We ran r2SCAN+rVV10 on a free-standing (001) slab of monoclinic (P21/c) HfO2 with 6 cation layers (2×1 cell, bare, doped with 1 Nb for Hf and 1 N for O per 53 Å² cell, dopants in the second cation layer) (remark: this method missed its lab check) and found that its segregation energy from the film center, negative if favorable is -0.097 eV per Nb.